Zr4AuInN2 (space group P-6m2) / HSE06 / calculated band gap 0.0 eV